Compound  Case  Method  Remark  Bader charge on O in the ground state [e]  net Bader charge of the core-ionized oxygen atom, core-hole charge included [e]
dehydrated amorphous SiO2 surface exposing strained silicon atoms and bearing 1.4 free OH groups per square nanometer  surface O atom (bonded to Si, and to B of the adsorbate; 0.9 Å below the adsorbate-free surface's top heavy atom) beside reacted BCl3 (split into BCl2 (on O) and Cl (on Si)), surface coverage 0.69 nm⁻²  r²SCAN on r²SCAN+rVV10 geometries  one small patch, and a learned potential made the glass; the surface is metastable, as it has a lower form; other products may be lower  -1.60  -0.91